DFT results

| crystal | symmetry | system | method | remark | result |
|---|---|---|---|---|---|
| Cp overlayer on the (0001) face of cobalt | - | simulation cell of 0.85 nm² in the surface plane | rev-vdW-DF2 | - | work function at a coverage of 1.2 per nm² 4.23 eV; mean atoms-in-molecules (Bader) net charge per adsorbate at 1.2 per square nanometre -0.46 e; work function at a coverage of 2.4 per nm² 3.76 eV; mean atoms-in-molecules (Bader) net charge per adsorbate at 2.4 per square nanometre -0.57 e; work function at a coverage of 3.5 per nm² 3.54 eV; mean atoms-in-molecules (Bader) net charge per adsorbate at 3.5 per square nanometre -0.63 e |
| a shorted capacitor of wurtzite AlN (0001) between W(110) electrodes | - | 8 cation planes thick, bcc W strained to fit the film, abrupt single-domain model, at the interface that the polarization points away from | r²SCAN+rVV10 | not checked against measurements | areal density of N(film)–W(electrode) contacts 21.6 per nm²; smallest interatomic separation between film-side N and electrode-side W 2.15 angstrom; average N(film)–W(electrode) contact distance 2.39 angstrom; areal density of Al(film)–W(electrode) contacts 24.0 per nm²; smallest interatomic separation between film-side Al and electrode-side W 2.73 angstrom; average Al(film)–W(electrode) contact distance 3.00 angstrom |
| conversion of adsorbed MoO2Cl2 and adsorbed SiH3 into adsorbed MoO2Cl and adsorbed SiH3Cl on Si-terminated tetragonal MoSi2(112) | - | - | rev-vdW-DF2 | this method missed its lab check; only an estimate, as no saddle converged | E_act vs. separately adsorbed reactants 3.23 eV |
| LaSi2 | I41/amd | 0.2 at.% excess La | PBEsol + transition-state theory with r²SCAN vibrations | the same calculation in r2SCAN missed its lab check on diffusion in compounds; leaves out a mechanism that could be faster; a lower path may exist | Ea(Df.u., ⊥ c, 300 °C) for net transport of whole formula units, non-tracer 3.16 eV; base-10 logarithm of the in-plane (basal) formula-unit diffusion coefficient for net, non-tracer transport, in cm²/s, at 100 °C -49.3; base-10 logarithm of the in-plane (basal) formula-unit diffusion coefficient for net, non-tracer transport, in cm²/s, at 300 °C -34.5; base-10 logarithm of the in-plane (basal) formula-unit diffusion coefficient for net, non-tracer transport, in cm²/s, at 400 °C -30.4 |
| low-density non-crystalline InGaZnO4 (mass density 5.24 g/cm³) | - | O vacancy (charge +1; the missing O was bonded to 1 In and 3 Zn; nearest metals In at 1.9 Å, Zn at 2.3 Å, Zn at 2.3 Å, Zn at 2.5 Å and Ga at 3.8 Å) | HSE06 on r²SCAN geometries | not checked against measurements; a learned potential made the glass; this form is never the stable one in HSE06 | overall ESR hyperfine broadening from In, Ga and H nuclei (standard deviation σ) 349.6 mT; square root of the second central moment of the full EPR spectrum due to In, Ga and H hyperfine interactions without the nucleus contributing most 7.6 mT; normalized participation ratio of the spin density (~170-atom cell) 0.036 |
| Cl substituting for Si at the Σ9 (221)[1-10] symmetric tilt grain boundary in fluorite CoSi2 | - | one solute atom per 1.27 nm² | RPBE | not checked against measurements | E_seg at the most stable segregation site, relative to a substitutional site in bulk CoSi2 (negative if bound) -0.90 eV |
| Al substituting for Si at the coincidence interface of C54 TiSi2(001) with Si-terminated 3C-SiC(111) | - | substituting on the most open Si site, one solute atom per 0.59 nm², matched at 3:7 surface cells, rotated by 10.7°, SiC strained by 1.6% and 1%, with a the shortest axis and c the longest | r2SCAN | not checked against measurements; an idealized interface, with no sites tried inside the SiC | solute segregation energy, referenced to a substitutional site in bulk TiSi2 (negative values favour segregation) -0.84 eV |
| Ba-doped polar orthorhombic Hf0.5Zr0.5O2 (Pca2₁) with Ba on 3.12% of cation sites and charge-compensating vacancies on 1.56% of O sites | - | stress-free, one Zr16Hf15BaO63 SQS, monodomain, 1 = long axis, 3 = polarization direction with fluorite as the nonpolar reference | PBEsol | not checked against measurements | elastic constant C11 357 GPa; elastic constant C22 351 GPa; elastic constant C33 353 GPa; elastic constant C23 117 GPa; elastic constant C13 109 GPa; elastic constant C12 137 GPa |
| NiSi2 | Fm-3m | Ni on Si's site paired with one Si vacancy | RPBE + transition-state theory with r²SCAN vibrations | the same calculation in r2SCAN missed its lab check on diffusion in compounds | log₁₀ of the defect's own diffusivity (cm²/s, not multiplied by defect concentration) at 300 °C -14.0 |
| wurtzite GaN | P63mc | Gd on Ga's site, neutral, 1e20 defects/cm³ | r²SCAN + T-matrix and Boltzmann transport | this method missed its lab check | average inverse relaxation time for phonon-defect scattering at 1 THz (mass term only) 0.079 ns⁻¹; average inverse relaxation time for phonon-defect scattering at 1.5 THz (mass term only) 0.47 ns⁻¹; average inverse relaxation time for phonon-defect scattering at 2 THz (mass term only) 2.0 ns⁻¹; average inverse relaxation time for phonon-defect scattering at 3 THz (mass term only) 28 ns⁻¹; average inverse relaxation time for phonon-defect scattering at 4 THz (mass term only) 87 ns⁻¹; average inverse relaxation time for phonon-defect scattering at 6 THz (mass term only) 29 ns⁻¹ |
| AlMe3 adsorbed on hydroxylated anatase TiO2(001), with 4.7 terminal OH per nm² | - | coverage 0.78 × 10¹⁴ cm⁻², molecular state | HSE06-D3//r²SCAN+rVV10 | not checked against measurements; the real surface's reconstruction is left out; counts from the monomer, though the vapour can be largely dimers; at best metastable, as a reacted form is lower in r2SCAN+rVV10 | energy of adsorption, negative when adsorption is favorable -1.46 eV |
| β-Ga2O3 | C2/m, monoclinic | T = 300 K, BTE-RTA | PBEsol (partly with r²SCAN force constants) + Boltzmann transport (3- and 4-phonon and isotope scattering) | - | Λph at 10% cumulative κph 5.4 nm; Λph at 50% cumulative κph 67 nm; Λph at 90% cumulative κph 820 nm |
| N(CH3)3 adspecies on the Al termination of RuAl(100) | - | - | rev-vdW-DF2 | this method missed its lab check on binding energies | Gibbs free energy change on adsorption (harmonic) at 200 °C and 10 Pa 0.30 eV; Gibbs free energy change on adsorption (harmonic) at 300 °C and 10 Pa 0.55 eV; Gibbs free energy change on adsorption (harmonic) at 400 °C and 10 Pa 0.80 eV |
| gaseous ZnCl2(OMe2)⁻ | - | doublet, in loosely held pieces, anion of: dichloro(dimethyl ether)zinc | ωB97X-D3(BJ) | - | Hirshfeld charge q(Zn) 0.05 e; Hirshfeld charge per Cl atom -0.46 e; Hirshfeld spin density on Zn 0.80; Hirshfeld spin on each Cl 0.10 |
| sinoite (Si2ON2) | - | interstitial Mn atom | r2SCAN | - | nearest-neighbour distance dNN of Mn (neighbour: N), charge -1 2.32 angstrom; nearest-neighbour distance dNN of Mn (neighbour: N), charge -2 2.03 angstrom |
| gaseous W(CO)(PH3)⁻ | - | doublet, anion of: carbonyl(phosphine)tungsten | PBE0-D3(BJ)//ωB97X-D3(BJ) | - | electronic energy difference E(quartet) − E(doublet) 0.11 eV |
| 3R-MoS2 | R3m | F on S's site, on the 3a site with 3 Mo neighbours at a mean 2.40 Å, with the pure elements as reservoirs | HSE06 | not checked against measurements | defect formation energy with EF halfway between the VBM and CBM -0.37 eV; stable charge state q at midgap EF 0.00 e; E_f(q = +1, EF = E_VBM) -0.87 eV; E_f(q = 0, EF = E_VBM) -0.37 eV; E_f(q = -1, EF = E_VBM) 0.88 eV |
| Si28B6P4O75 model of BPSG with three B and two P for every 14 Si | - | one HF molecule, energetically preferred site in one glass model, centered 2.1 Å from the nearest atom of the unperturbed network, closest approach H–O at 1.39 Å | r²SCAN+rVV10 | not checked against measurements; the glass is a bond-switching model; for the intact gas, which may also react with the glass | solution energy (relative to the free gas, negative if bound) -0.71 eV; zero-point energy (ZPE) contribution to the energy of solution 0.07 eV |
| gaseous CHBrI2 | - | name: bromodiiodomethane | CCSD(T)//ωB97X-D3(BJ) | not checked against measurements | adiabatic IP (cation undergoes rearrangement) 9.17 eV; EA_vert 0.70 eV; electron affinity (adiabatic) 1.43 eV; anion vertical detachment energy 2.34 eV |
| β-Ga2O3 (C2/m) with Mo on 4.17% of the Ga sites (1.6×10²¹ cm⁻³) | - | periodic array of neutral dopants, site beside 6 O, at the undoped r2SCAN lattice, no spin-orbit coupling | r2SCAN | not checked against measurements | EV(doped) − EV(undoped) with the host cores aligned -0.034 eV; retained spectral weight at the valence band maximum (VBM) 98 %; Mo contribution to the valence band maximum 0.1 %; valence-band-edge spin splitting ΔEv (minority − majority) 0.021 eV; shift of the conduction band minimum on doping, referenced to the host atomic cores 0.130 eV; Bloch character retained by the conduction band edge 95 % |
| alpha-Al2O3 | - | Ag substituting for Al | r2SCAN | the spin is unsure | Ag site-projected magnetic moment inside the PAW augmentation sphere, defect charge 0 0.77 μB; Ag site-projected magnetic moment inside the PAW augmentation sphere, defect charge -1 0.48 μB |
| t-phase ZrO2 (P42/nmc) with 12.5% Gd (cation-site basis) and 3.12% compensating O vacancies (O-site basis) | - | coherent with the (111) plane of the polar phase at 0% biaxial strain, in its own most stable orientation, one SQS supercell (Zr28Gd4O62) | LDA | not checked against measurements; the tetragonal cell is distorted, and is tetragonal only on average; 4f levels left out | calculated band gap (counting any defect levels) 3.87 eV |
| an isolated pair of neutral Fe and Bi atoms | - | lowest electronic state found, spin-unrestricted | scalar-relativistic Hartree-Fock | unlike r2SCAN's | difference between the numbers of majority- and minority-spin electrons at 1 Å 3; difference between the numbers of majority- and minority-spin electrons at 1.3 Å 5; difference between the numbers of majority- and minority-spin electrons at 1.4 Å 5; difference between the numbers of majority- and minority-spin electrons at 1.5 Å 5; difference between the numbers of majority- and minority-spin electrons at 1.6 Å 5; difference between the numbers of majority- and minority-spin electrons at 1.8 Å 3 |
| substrate-free HfO2 film 8 cation layers thick, cut parallel to the (101) plane of the tetragonal P42/nmc crystal | - | orientation given in the axes of a 3.6 × 3.6 × 5.2 Å cell, both faces clean | r²SCAN on r²SCAN+rVV10 geometries | not checked against measurements | E_surf (mean of both faces) 1.32 J m-2; energy above the bulk monoclinic (P21/c) polymorph 377.2 meV per cation; E(parent bulk) − E(monoclinic P21/c bulk) 147.5 meV per cation; absolute vacuum-level difference between the two surfaces 0.00 eV |
| α-quartz SiO2(0001) with 9.7 F per nm² | - | recoil ejection of O from the surface, 1.44 nm² slab at 0 K, O launched along the outward normal from 1.87 Å below the top atom, 2 bonds to substrate Si | RPBE on r²SCAN geometries | not checked against measurements | energy to remove a neutral O atom to infinity without relaxation 8.73 eV |
| neutral Mg atom interacting with a neutral Pd atom in vacuum | - | lowest-lying state found, unrestricted orbitals | scalar-relativistic r²SCAN | - | expectation value of S² at a separation of 0.2 Å 2.03; expectation value of S² at a separation of 0.25 Å 2.02; expectation value of S² at a separation of 0.3 Å 2.02; expectation value of S² at a separation of 0.35 Å 2.02; expectation value of S² at a separation of 0.4 Å 2.01; expectation value of S² at a separation of 0.45 Å 2.01 |
| gas-phase dissociation NEt3 → CH3CH2N(CH2CH2)CH2CH3 + H | - | parent molecule: triethylamine | ωB97M-V//ωB97X-D3(BJ) | not checked against measurements | bond dissociation energy D_0 4.27 eV |
| amorphous mixed oxide of indium, gallium and zinc in the atomic proportions 1:3:2 | - | Zn atom (bonded to 4 O; 3.43 Å from the defect) at an O vacancy holding one H (charge -1; as H on metal; the missing O was bonded to 2 In and 1 Ga; nearest metals In at 1.4 Å, In at 1.8 Å, Ga at 2.3 Å, Zn at 3.4 Å and Zn at 3.4 Å) | HSE06 on r²SCAN geometries | such values missed their lab check; a learned potential made the glass; metals trap two of the electrons, and in HSE06 such forms are almost never as stable as charge +1 | C_Q (e²qQ/h) of ⁶⁷Zn 23.2 MHz |
| scandium-doped wurtzite GaN (50% of cation sites) | - | (0001) thin film under -2% biaxial strain, one quasirandom Ga24Sc24N48 supercell | HSE06 on r²SCAN+rVV10 geometries | this method missed its lab check | calculated band gap (counting any defect levels) 4.14 eV |
| gas-phase dissociative ionization e⁻ + TaF5(NMe3) → TaF5⁺ + NMe3 + 2 e⁻ | - | - | ωB97M-V//ωB97X-D3(BJ) | not checked against measurements | minimum energy thermochemically required for the reaction at 0 K 14.84 eV |
| an isolated pair of neutral O and Tl atoms | - | lowest electronic state found, positive if the Tl end is positive | scalar-relativistic r²SCAN | - | dipole at 0.2 Å internuclear separation -2.12 D; dipole at 0.25 Å internuclear separation -0.85 D; dipole at 0.3 Å internuclear separation 1.08 D; dipole at 0.35 Å internuclear separation 2.97 D; dipole at 0.4 Å internuclear separation 3.60 D; dipole at 0.45 Å internuclear separation 3.32 D |
| Y-doped rutile TiO2 with 2 Y replacing Ti and 1 O vacancy per 8 formula units | - | (101) film strained to lattice-match SnO2, minimum-energy configuration among those sampled, P1 space group, ideal rutile coordinate system | LDA | the same calculation in PBEsol on the r2SCAN+rVV10 structure missed its lab check | high-frequency dielectric constant along a 5.40; ε∞ (E ∥ b) 5.39; high-frequency relative permittivity parallel to the c axis 5.99 |